CH2C(CH2)NC(CH2)N* → CH2C(CH2)N* + CH2CN* on Ni-terminated δ-Ni2Si(100) (b < a < c) by optB88-vdW//rev-vdW-DF2 (remark: not checked against measurements) → reaction energy (each species adsorbed separately) -0.50 eV
bond scission of adsorbed SiI2N(CH3)2 that gives N(CH3)2* and SiI2* on Si-terminated C54-type TiSi2(111) by rev-vdW-DF2 (remark: not checked against measurements) → reaction energy (each species adsorbed separately) 0.20 eV
the reaction H2* + Cl* → HCl* + H* on Al/Rh-terminated RhAl(110) by RPBE//rev-vdW-DF2 (remark: not checked against measurements) → reaction energy (each species adsorbed separately) 0.75 eV
reaction Ru(tmm)(CO)3* → Ru(CH2C(CH)CH2)(CO)3* + H* on Al-terminated RuAl(100), tmm: trimethylenemethane by optB88-vdW//rev-vdW-DF2 (remark: this method puts whole depositions too far uphill) → reaction energy (each species adsorbed separately) -1.30 eV